Simulation summary

crystal, case, method, remark, "log₁₀ of the first-order rate constant for barrier crossing at 400 °C, in s⁻¹", "log₁₀ of the first-order rate constant for barrier crossing at 600 °C, in s⁻¹", "log₁₀ of the first-order rate constant for barrier crossing at 800 °C, in s⁻¹", "log₁₀ of the first-order rate constant for barrier crossing at 1000 °C, in s⁻¹"
"Si(001)-(2×1) with its surface layer replaced by Ge, otherwise H-covered", "reaction PHC(CH3)3* → PH2* + CH2C(CH3)2(g) (β-hydride elimination; the group's β H atom goes to the P atom that bore the alkyl) at the two atoms of one dimer (Ge-PHC(CH3)3 and Ge-H), 2.36 nm² supercell", transition-state theory on ωB97M-V//r²SCAN+rVV10 with a CCSD(T) cluster correction, not checked against measurements; a lower path may exist, -7.9, -2.8, 0.5, 2.7